Relaxed structures from a DFT study of interstitial Zn at the Ga core of the perfect 60° dislocation in GaAs (F-43m)

They can include metastable forms and reference structures, such as a clean host or a free molecule. Learned potentials proposed many of the starting structures, and made any amorphous part.

The defect in the dipole's cell (As288Ga288Zn, charge +2), relaxed in r2SCAN:
577
Lattice="18.9511 -19.7375 -0.8986 22.6495 19.7375 0.508 0 0 16.0337" pbc="T T T"
As 24.852 -0.432 -0.236
As 23.023 -3.704 0.013
Ga 18.338 -2.877 -0.001
Ga 25.328 -2.872 0.017
Ga 23.186 -6.17 0.144
As 16.102 -3.749 0.086
As 20.644 -16.859 0.216
Ga 23.028 -16.025 0.21
As 23.189 -13.559 0.239
As 25.603 -10.282 0.233
Ga 20.934 -9.447 0.226
As 20.879 -6.986 0.165
As 27.947 -6.937 0.207
Ga 16.273 -6.187 0.225
As 30.296 -3.473 0.192
Ga 16.148 -16.011 0.279
As 16.281 -13.563 0.334
Ga 25.554 -12.773 0.254
Ga 18.591 -12.729 0.271
As 18.629 -10.275 0.271
Ga 27.948 -9.459 0.273
Ga 30.283 -6.037 0.275
Ga 14.078 -9.464 0.391
As 14.015 -7.046 0.394
Ga 11.642 -3.013 0.419
As 11.135 -0.639 0.382
Zn 30.529 0.699 0.443
As 11.791 -10.27 0.516
Ga 32.781 -2.785 0.512
Ga 9.474 -6.361 0.624
As 7.159 -7.04 0.728
As 9.467 -3.981 0.748
As 40.408 -0.436 0.671
Ga 35.893 0.504 0.749
As 33.319 -0.315 0.82
Ga 5.162 -2.855 0.879
As 36.466 2.901 0.855
Ga 32.167 4.019 1.01
Ga 34.463 7.067 0.966
As 5.699 -0.44 1.077
Ga 8.128 0.33 1.069
Ga 1.19 0.446 1.052
As 8.82 2.74 1.14
As 29.979 3.049 1.142
As 32.143 6.394 1.06
Ga 27.554 7.089 1.221
Ga 29.813 10.294 1.163
Ga 11.356 3.444 1.265
As 11.313 5.995 1.251
As 25.311 6.199 1.343
Ga 13.648 6.913 1.326
As 13.653 9.436 1.276
As 27.523 9.504 1.255
Ga 15.994 10.265 1.35
Ga 22.966 10.287 1.349
Ga 25.325 13.59 1.342
Ga 25.432 3.76 1.384
As 18.401 6.154 1.404
Ga 20.703 6.987 1.397
As 20.663 9.447 1.376
As 23.02 12.741 1.384
As 16.055 12.758 1.359
Ga 18.415 13.554 1.401
As 25.494 16.041 1.425
As 14.445 -0.543 1.539
As 16.251 2.833 1.459
As 23.209 2.864 1.489
Ga 18.55 3.688 1.484
As 18.604 16.022 1.465
Ga 20.984 16.864 1.472
As 21.372 -0.44 1.742
As 28.519 -0.3 1.729
Ga 16.674 0.386 1.665
Ga 23.623 0.429 1.709
As 19.524 -3.712 2.025
Ga 21.798 -2.88 1.985
As 26.624 -3.639 2.065
Ga 14.933 -2.925 2.072
Ga 19.547 -16.014 2.229
Ga 22.047 -12.729 2.245
As 22.098 -10.262 2.232
Ga 24.429 -9.451 2.227
As 17.425 -7.005 2.23
As 24.398 -6.969 2.163
Ga 19.704 -6.166 2.161
Ga 26.727 -6.134 2.189
Ga 28.973 -2.78 2.153
As 17.204 -16.875 2.27
As 19.715 -13.557 2.267
As 29.115 -10.328 2.295
Ga 17.493 -9.448 2.28
As 31.47 -6.9 2.311
Ga 15.199 -12.706 2.355
As 15.206 -10.278 2.381
Ga 12.872 -6.255 2.416
As 12.749 -3.845 2.402
Ga 10.644 -9.506 2.543
Ga 33.843 -6.131 2.456
As 33.993 -3.634 2.506
As 10.613 -7.112 2.601
Ga 36.434 -2.869 2.573
As 36.948 -0.434 2.706
Ga 39.35 0.434 2.682
Ga 6.068 -6.201 2.757
Ga 8.454 -3.092 2.794
As 6.151 -3.772 2.859
Ga 32.668 0.806 2.945
Ga 35.516 3.829 2.891
As 33.205 3.153 2.989
As 35.551 6.241 2.955
As 9.042 -0.726 3.095
As 2.257 -0.415 3.051
Ga 4.641 0.437 3.079
Ga 30.182 1.145 3.085
As 5.203 2.862 3.11
Ga 7.653 3.616 3.139
Ga 28.732 3.927 3.149
Ga 31.012 7.143 3.089
As 30.966 9.536 3.147
As 7.759 6.107 3.164
As 28.736 6.325 3.199
Ga 10.138 6.879 3.235
As 12.666 2.702 3.306
As 24.107 9.463 3.345
Ga 12.484 10.302 3.26
Ga 26.387 10.312 3.276
As 26.42 12.745 3.33
Ga 13.143 0.233 3.42
As 26.585 2.922 3.399
Ga 14.986 3.632 3.42
As 14.876 6.118 3.353
As 21.878 6.164 3.405
Ga 17.201 6.965 3.395
Ga 24.15 7.018 3.352
As 17.174 9.444 3.362
Ga 19.501 10.265 3.381
As 19.563 12.732 3.403
Ga 21.892 13.567 3.398
Ga 24.422 16.89 3.445
As 19.763 2.859 3.512
Ga 22.031 3.71 3.478
As 22.084 16.025 3.467
As 17.901 -0.446 3.715
As 24.859 -0.444 3.738
Ga 20.159 0.413 3.702
Ga 27.069 0.521 3.711
As 23.021 -3.706 4.02
Ga 18.337 -2.878 4.006
Ga 25.329 -2.885 4.023
As 16.101 -3.75 4.094
As 20.645 -16.859 4.225
Ga 23.028 -16.025 4.219
As 23.191 -13.558 4.248
As 25.607 -10.278 4.241
Ga 20.935 -9.448 4.234
As 20.879 -6.987 4.173
As 27.957 -6.927 4.218
Ga 16.27 -6.189 4.234
Ga 23.186 -6.172 4.151
As 30.345 -3.451 4.214
Ga 16.145 -16.019 4.291
As 16.285 -13.569 4.343
Ga 25.556 -12.771 4.262
Ga 18.592 -12.731 4.28
As 18.629 -10.277 4.279
Ga 27.952 -9.452 4.281
Ga 30.298 -6.018 4.288
Ga 14.072 -9.469 4.4
As 14.012 -7.05 4.402
Ga 11.641 -3.014 4.427
As 11.134 -0.639 4.392
As 11.784 -10.278 4.525
Ga 32.873 -2.766 4.521
Ga 9.472 -6.362 4.633
As 7.158 -7.041 4.736
As 40.409 -0.433 4.681
Ga 35.964 0.453 4.747
As 9.466 -3.982 4.756
As 33.574 -0.351 4.825
Ga 5.16 -2.854 4.888
As 36.481 2.876 4.869
Ga 32.136 3.991 5.023
Ga 34.448 7.058 4.981
As 5.697 -0.44 5.086
Ga 8.127 0.33 5.077
Ga 1.19 0.446 5.061
As 8.82 2.74 5.149
As 29.897 3.077 5.138
As 32.126 6.372 5.075
Ga 27.558 7.076 5.233
Ga 29.811 10.292 5.175
Ga 11.356 3.444 5.274
As 11.314 5.995 5.259
As 25.31 6.196 5.349
Ga 13.648 6.914 5.335
As 13.654 9.437 5.285
As 27.524 9.494 5.257
Ga 25.425 3.758 5.41
As 18.402 6.154 5.412
Ga 20.704 6.987 5.407
As 20.663 9.448 5.385
Ga 15.995 10.268 5.358
Ga 22.965 10.287 5.359
As 23.018 12.743 5.393
As 16.054 12.761 5.367
Ga 18.414 13.557 5.41
Ga 25.323 13.591 5.351
As 25.491 16.042 5.434
As 14.444 -0.544 5.546
As 16.252 2.833 5.466
As 23.204 2.858 5.495
Ga 18.55 3.688 5.492
As 18.605 16.025 5.474
Ga 20.984 16.867 5.481
As 21.379 -0.442 5.739
Ga 16.673 0.385 5.671
Ga 23.637 0.423 5.713
As 28.28 -0.369 5.771
As 19.522 -3.714 6.032
Ga 21.796 -2.883 5.992
As 26.603 -3.666 6.074
Ga 14.932 -2.926 6.08
Ga 28.945 -2.799 6.137
Ga 19.548 -16.016 6.239
As 22.095 -10.267 6.24
Ga 24.425 -9.458 6.235
As 17.424 -7.008 6.237
As 24.389 -6.981 6.171
Ga 19.702 -6.168 6.168
Ga 26.715 -6.151 6.198
Ga 30.289 0.862 6.157
As 17.21 -16.877 6.281
As 19.715 -13.559 6.277
Ga 22.046 -12.732 6.253
As 29.116 -10.327 6.304
Ga 17.49 -9.452 6.287
As 31.473 -6.899 6.322
Ga 15.191 -12.715 6.36
As 15.203 -10.284 6.388
Ga 12.87 -6.257 6.424
As 12.748 -3.846 6.41
Ga 33.847 -6.134 6.472
As 34.01 -3.644 6.534
Ga 10.639 -9.509 6.552
As 10.611 -7.114 6.609
Ga 36.447 -2.866 6.594
As 36.988 -0.438 6.738
Ga 39.364 0.429 6.708
Ga 6.068 -6.201 6.765
Ga 8.454 -3.092 6.803
Ga 32.618 0.746 6.829
As 6.149 -3.772 6.867
Ga 35.473 3.809 6.881
As 33.173 3.104 6.991
As 35.545 6.226 6.959
As 9.041 -0.726 7.104
As 2.252 -0.414 7.064
Ga 4.638 0.437 7.089
As 5.201 2.862 7.12
Ga 7.652 3.616 7.148
Ga 30.997 7.132 7.102
Ga 28.704 3.905 7.191
As 7.759 6.108 7.172
As 28.722 6.31 7.215
Ga 10.138 6.88 7.243
As 30.962 9.528 7.156
As 12.668 2.702 7.315
Ga 12.484 10.303 7.27
Ga 26.39 10.307 7.281
As 26.421 12.742 7.337
Ga 13.145 0.233 7.429
As 26.562 2.902 7.418
Ga 14.988 3.632 7.429
As 14.877 6.118 7.362
As 21.88 6.163 7.413
Ga 17.202 6.966 7.404
Ga 24.153 7.016 7.363
As 17.174 9.445 7.371
As 24.108 9.462 7.353
Ga 19.501 10.267 7.39
As 19.561 12.735 7.413
Ga 21.89 13.569 7.408
As 19.764 2.858 7.52
Ga 22.032 3.708 7.49
As 22.081 16.028 7.478
Ga 24.42 16.891 7.455
As 17.903 -0.446 7.719
Ga 20.162 0.412 7.705
Ga 27.018 0.49 7.717
As 24.81 -0.446 7.771
As 23.01 -3.716 8.028
Ga 18.336 -2.879 8.014
Ga 25.311 -2.883 8.029
As 16.1 -3.75 8.102
As 20.645 -16.859 8.236
Ga 23.028 -16.026 8.23
As 25.605 -10.281 8.25
Ga 20.93 -9.453 8.242
As 20.873 -6.993 8.181
As 27.954 -6.932 8.226
Ga 16.271 -6.189 8.241
Ga 23.179 -6.18 8.159
As 30.33 -3.449 8.21
Ga 16.13 -16.023 8.292
As 16.279 -13.573 8.349
As 23.19 -13.56 8.257
Ga 25.555 -12.772 8.271
Ga 18.586 -12.734 8.287
As 18.625 -10.281 8.286
Ga 27.951 -9.454 8.289
Ga 30.292 -6.014 8.293
Ga 14.073 -9.468 8.406
As 14.013 -7.049 8.41
Ga 11.642 -3.013 8.435
As 11.134 -0.639 8.399
As 11.787 -10.276 8.531
Ga 32.857 -2.75 8.525
Ga 9.472 -6.362 8.641
As 7.158 -7.041 8.744
As 40.413 -0.435 8.709
Ga 35.911 0.454 8.735
As 9.466 -3.982 8.764
As 33.502 -0.327 8.792
Ga 5.159 -2.854 8.897
As 36.463 2.874 8.861
Ga 32.137 3.99 9.022
Ga 34.45 7.061 8.982
As 5.695 -0.439 9.095
Ga 8.126 0.33 9.086
Ga 1.19 0.445 9.081
As 29.907 3.109 9.132
As 32.135 6.372 9.078
As 8.82 2.74 9.157
Ga 27.556 7.078 9.245
Ga 29.811 10.293 9.182
Ga 11.356 3.444 9.281
As 11.313 5.995 9.267
Ga 13.648 6.913 9.343
As 13.654 9.436 9.293
As 27.523 9.496 9.268
Ga 25.424 3.753 9.423
As 18.404 6.154 9.421
As 25.309 6.194 9.361
Ga 20.706 6.986 9.415
As 20.664 9.448 9.393
Ga 15.995 10.266 9.369
Ga 22.966 10.287 9.367
As 23.018 12.743 9.401
As 16.055 12.758 9.382
Ga 18.414 13.556 9.424
Ga 25.324 13.589 9.359
As 25.491 16.041 9.443
As 16.255 2.833 9.476
As 23.2 2.86 9.511
Ga 18.554 3.687 9.503
As 18.606 16.023 9.496
Ga 20.983 16.866 9.497
As 14.449 -0.543 9.555
Ga 16.68 0.386 9.68
Ga 23.6 0.421 9.728
As 21.353 -0.446 9.756
As 28.261 -0.372 9.759
As 19.517 -3.718 10.041
Ga 21.79 -2.885 10
As 26.592 -3.67 10.078
Ga 14.934 -2.926 10.089
Ga 28.929 -2.792 10.129
Ga 30.242 0.9 10.053
Ga 19.54 -16.018 10.247
As 22.092 -10.27 10.248
Ga 24.422 -9.462 10.243
As 17.421 -7.01 10.246
As 24.384 -6.985 10.179
Ga 19.699 -6.171 10.177
Ga 26.709 -6.153 10.203
As 17.196 -16.878 10.285
As 19.71 -13.561 10.284
Ga 22.042 -12.735 10.261
As 29.115 -10.329 10.312
Ga 17.488 -9.454 10.295
As 31.469 -6.901 10.326
Ga 15.188 -12.716 10.365
As 15.201 -10.285 10.395
Ga 12.872 -6.255 10.432
As 12.749 -3.845 10.418
Ga 33.841 -6.129 10.481
As 33.989 -3.635 10.543
Ga 10.642 -9.507 10.558
As 10.613 -7.113 10.617
Ga 36.427 -2.863 10.606
As 36.929 -0.428 10.743
Ga 39.331 0.431 10.719
Ga 6.069 -6.201 10.773
Ga 8.455 -3.092 10.81
Ga 32.53 0.748 10.801
As 6.151 -3.772 10.874
Ga 35.471 3.806 10.878
As 33.178 3.089 10.986
As 35.543 6.224 10.962
As 9.043 -0.726 11.111
As 2.255 -0.416 11.078
Ga 4.639 0.437 11.101
As 5.202 2.861 11.129
Ga 28.746 3.912 11.146
Ga 30.995 7.135 11.099
Ga 7.653 3.615 11.157
As 7.758 6.107 11.181
As 28.721 6.315 11.23
As 30.965 9.531 11.162
As 12.668 2.703 11.323
Ga 10.138 6.878 11.251
Ga 12.482 10.302 11.276
Ga 26.391 10.306 11.292
As 26.422 12.741 11.345
Ga 13.147 0.233 11.436
As 26.593 2.915 11.422
Ga 14.988 3.632 11.437
As 14.877 6.118 11.37
As 21.881 6.163 11.424
Ga 17.202 6.965 11.413
Ga 24.154 7.016 11.371
As 17.174 9.444 11.381
As 24.109 9.462 11.362
Ga 19.501 10.266 11.399
As 19.562 12.733 11.425
Ga 21.891 13.567 11.418
As 19.766 2.858 11.534
Ga 22.035 3.709 11.503
As 22.081 16.026 11.491
Ga 24.421 16.889 11.465
As 17.902 -0.445 11.736
Ga 20.16 0.413 11.725
Ga 27.003 0.494 11.688
As 24.799 -0.444 11.774
As 23.008 -3.715 12.036
Ga 18.338 -2.878 12.024
Ga 25.308 -2.88 12.032
As 16.102 -3.749 12.112
As 20.64 -16.86 12.243
Ga 23.025 -16.027 12.237
As 20.872 -6.993 12.19
As 27.947 -6.938 12.232
Ga 23.178 -6.179 12.167
As 30.307 -3.469 12.208
Ga 16.134 -16.02 12.301
As 23.188 -13.561 12.265
Ga 25.553 -12.774 12.28
Ga 18.586 -12.733 12.295
As 18.625 -10.28 12.295
As 25.602 -10.283 12.258
Ga 20.93 -9.453 12.25
Ga 27.947 -9.459 12.297
Ga 16.272 -6.187 12.25
Ga 30.284 -6.029 12.298
As 16.278 -13.57 12.357
Ga 14.077 -9.465 12.414
As 14.014 -7.047 12.419
Ga 11.643 -3.013 12.443
As 11.136 -0.639 12.406
As 11.791 -10.27 12.539
Ga 32.806 -2.785 12.538
Ga 9.474 -6.361 12.649
As 40.392 -0.433 12.715
As 7.159 -7.04 12.752
As 9.467 -3.981 12.772
As 33.406 -0.334 12.781
Ga 35.875 0.477 12.753
Ga 5.163 -2.855 12.905
As 36.46 2.883 12.868
Ga 32.169 4.011 13.003
Ga 34.457 7.068 12.984
As 5.702 -0.441 13.103
Ga 8.13 0.33 13.094
Ga 1.18 0.445 13.088
As 29.928 3.17 13.145
As 32.14 6.389 13.081
As 8.821 2.74 13.165
Ga 29.813 10.294 13.188
Ga 11.357 3.444 13.29
As 11.314 5.995 13.276
Ga 27.561 7.079 13.252
As 13.654 9.436 13.301
As 27.525 9.497 13.281
Ga 25.447 3.758 13.421
As 18.402 6.153 13.43
As 25.314 6.197 13.37
Ga 13.648 6.913 13.351
Ga 20.705 6.987 13.423
As 20.664 9.447 13.401
Ga 15.994 10.268 13.377
Ga 22.967 10.286 13.375
As 23.021 12.741 13.409
As 16.052 12.762 13.389
Ga 18.411 13.558 13.432
Ga 25.326 13.589 13.367
As 16.252 2.833 13.485
As 23.219 2.865 13.522
Ga 18.55 3.688 13.511
As 18.596 16.028 13.504
As 25.495 16.04 13.45
Ga 20.976 16.866 13.505
As 14.446 -0.543 13.564
As 28.245 -0.39 13.732
Ga 16.674 0.386 13.691
Ga 23.625 0.429 13.745
As 21.373 -0.439 13.774
Ga 30.185 0.941 13.947
Ga 21.797 -2.88 14.012
As 19.523 -3.713 14.051
As 26.589 -3.669 14.084
Ga 14.934 -2.925 14.098
Ga 28.929 -2.813 14.138
As 24.384 -6.983 14.188
Ga 19.703 -6.168 14.187
Ga 26.709 -6.155 14.211
As 17.195 -16.877 14.294
Ga 19.542 -16.016 14.255
As 19.71 -13.56 14.293
Ga 22.043 -12.734 14.27
As 22.092 -10.269 14.257
As 29.114 -10.33 14.32
Ga 17.491 -9.451 14.305
Ga 24.422 -9.461 14.252
As 17.424 -7.007 14.255
As 31.467 -6.904 14.334
Ga 15.193 -12.712 14.375
As 15.203 -10.282 14.404
Ga 12.873 -6.254 14.441
As 12.749 -3.844 14.427
Ga 33.837 -6.13 14.49
Ga 10.646 -9.505 14.567
As 10.615 -7.111 14.626
As 33.973 -3.632 14.553
Ga 36.412 -2.866 14.614
Ga 39.318 0.435 14.728
Ga 6.07 -6.201 14.781
Ga 8.456 -3.092 14.819
As 36.892 -0.423 14.754
Ga 32.597 0.803 14.809
As 6.152 -3.773 14.884
Ga 35.491 3.816 14.891
As 33.177 3.138 14.999
As 35.544 6.232 14.971
As 9.043 -0.726 15.12
As 2.259 -0.417 15.078
Ga 4.642 0.437 15.104
As 5.202 2.862 15.136
Ga 31.005 7.143 15.109
Ga 7.653 3.615 15.165
Ga 28.78 3.924 15.202
As 7.758 6.107 15.189
As 28.732 6.325 15.244
As 30.968 9.537 15.171
As 12.667 2.703 15.332
Ga 10.137 6.878 15.26
Ga 12.482 10.299 15.285
Ga 26.39 10.311 15.299
Ga 13.145 0.233 15.446
As 26.619 2.93 15.434
Ga 14.986 3.633 15.445
As 14.876 6.118 15.378
As 21.879 6.165 15.431
Ga 17.201 6.965 15.42
Ga 24.153 7.018 15.377
As 17.174 9.443 15.388
As 24.109 9.463 15.371
Ga 19.501 10.264 15.406
As 19.563 12.731 15.429
As 26.422 12.744 15.354
Ga 21.893 13.565 15.423
As 19.765 2.859 15.539
Ga 22.033 3.711 15.504
As 22.085 16.023 15.493
Ga 24.423 16.888 15.47
As 17.901 -0.445 15.743
Ga 20.158 0.414 15.732
Ga 27.062 0.522 15.72
